Computed values

MgGeN$_{2}$ in R3m / LDA / lattice parameter a 3.168 Å / lattice parameter c 16.04 Å / ρ 4.464 g cm⁻³ / average nearest-neighbor distance 1.860 Å; vs experiment: MgGeN2 (Pna21): density 4.41 g/cm³ (X-ray density, X-ray powder diffraction)
ordered Hf$_{0.5}$Zr$_{0.5}$N in P4/mmm, -2% uniaxial strain along [100] / SevenNet-0 (machine-learned potential) / energy relative to the unstrained structure 3.509 meV atom⁻¹ / uniaxial tensile stress (negative in compression) -4.660 GPa